| Compound | Space group | System | Method | Remark | ΔE_sub [eV] |
|---|---|---|---|---|---|
| ordered PbS₀.₄Te₀.₆ | C2/m, #12 | Se substitutional on Te (site 1 of 2), 1 in 9 | vdW-DF2 | doubtful: it includes the strain energy of another functional's geometry | -0.4 |
| Cu₂OTi₃ | P4₁32, #213 | Ni substitutional on Cu, 1 in 8 | AM05 | doubtful: it includes the strain energy of another functional's geometry | -0.4 |
| GaRh₄Sc₃ | R3̄m, #166 | Pt substitutional on Rh (8-fold site), 1 in 16 | SevenNet-0 (machine-learned potential) | - | -0.1 |
| CsSe₃YZn | Cmcm, #63 | Bi substitutional on Se (4-fold site), 1 in 18 | r²SCAN+D3(BJ)-ATM | doubtful: it includes the strain energy of another functional's geometry | 3.5 |
| Ca₂I₆Mn | - | Te substitutional on I in a sheet, 1 in 24 | r²SCAN+rVV10 | doubtful: it includes the strain energy of another functional's geometry | 2.2 |
| C₄TiVZr₂ | R3m, #160 | W substitutional on vanadium, 1 in 4 | DFT-r2SCAN | - | 0.5 |
| Ba3Pb5 | Cmcm | As substituting for Pb (11-fold site), 1 in 20 | MACE-MPA-0 (machine-learned potential) | - | -0.3 |
| Ga₅Zn₃ | R3̄m, #166 | Ag substitutional on Zn, 1 in 12 | DFT (LDA) | doubtful: it includes the strain energy of another functional's geometry | -0.2 |
| B-type O₃Sc₂ | - | La substitutional on Sc (site 3 of 3), 1 in 12 | DFT-HSE06 | - | 1.9 |
| Sr2TaRuO6 | Fm-3m | Nb substituting for Ta, 1 in 4 | r²SCAN-L | doubtful: it includes the strain energy of another functional's geometry | 0.5 |
| Al₃B₄O₁₂Tb | R32, #155 | Cl substitutional on O (site 1 of 3), 1 in 24 | MACE-MPA-0 (machine-learned potential) | - | 5.1 |
| ordered CdS₀.₅Se₀.₅ | Pm, #6 | Cu substitutional on Cd (site 1 of 6), 1 in 12 | PET-OMat-S (machine-learned potential) | - | 1.3 |